{"formula": "monoclinic Pt3Si", "case": "-2% biaxial strain parallel to (100)", "xc": "DFT-PBEsol", "theoretical bandgap [eV]": 0.00}